Computed values

BiMnO(AsO4) (space group No. 2) | r2SCAN+U | bulk modulus B: 61 GPa
KMnPO4 (space group P-1) | r2SCAN+U | bulk modulus B: 33 GPa